Calculated properties

Calculations on AuS2TaO7 (space group Cmcm) with DD-r²SCANH yield a calculated band gap of 3.59 eV.
With DD-r²SCANH, we obtain for triclinic C8H5ClN4 (space group P-1) (ε_biax = -0.5% in the (001) plane) a calculated band gap of 5.12 eV.
With AM05, we obtain for tetragonal Ba2AuAg3Sn4 (space group P-4m2) a calculated band gap of 0.00 eV.
With hybrid DFT (HSE06), we obtain for rhombohedral Sr3SiN3 (space group R-3) a calculated band gap of 0.66 eV.
With DFT-PBEsol, we obtain for hematophanite-type Pb4Fe3O8Br (external pressure of 3 GPa) a calculated band gap of 0.00 eV.
Calculations on tetragonal CO2 (space group P4_2/mnm) (external pressure of 2 GPa) with DFT (LDA) yield a calculated band gap of 6.26 eV.
With DFT (r2SCAN), we obtain for monoclinic Zn4Pb3SiAs8 (space group C2) a calculated band gap of 0.00 eV.
Experimentally, W (Im-3m) has a band gap of 0 eV (a metal, no gap). With OFR2, we obtain for orthorhombic W (space group Cccm) a calculated band gap of 0.00 eV.
Calculations on rhombohedral GaAl4PAs4 (space group R3m) ([1-100], [11-20] shear strain component = +1.12%) with hybrid DFT (HSE06) yield a calculated band gap of 1.89 eV.
With sX-LDA, we obtain for orthorhombic Cu4In4Se7S (space group Imm2) (-3.6% [010] uniaxial strain) a calculated band gap of 0.69 eV.
With AM05, we obtain for tetragonal Mg4SSe2Te (space group I-42m) a calculated band gap of 2.56 eV.
With r²SCAN-L, we obtain for rhombohedral MgHg2Be2Te5 (space group R3m) (external pressure of 1 GPa) a calculated band gap of 0.90 eV.